Computed values

| formula | symmetry | system | method | remark | equilibrium activation energy for diffusion by the Sc vacancy mechanism, relative to its most stable site (Sc-rich limit) [eV] | equilibrium activation energy Q for diffusion via Al vacancies in the Sc-rich limit, measured from its lowest-energy site [eV] | equilibrium activation energy Q for diffusion via Sc vacancies in the Al-rich limit, measured from its lowest-energy site [eV] | equilibrium activation energy for diffusion by the Al vacancy mechanism, relative to its most stable site (Al-rich limit) [eV] |
|---|---|---|---|---|---|---|---|---|
| ScAl | Pm-3m | Cd impurity, rich limits set by the pure elements or spontaneous vacancies, ignoring other compounds | RPBE on r²SCAN geometries | the same calculation in r2SCAN missed its lab check; this route is in doubt | 3.91 | 2.80 | 1.36 | 3.72 |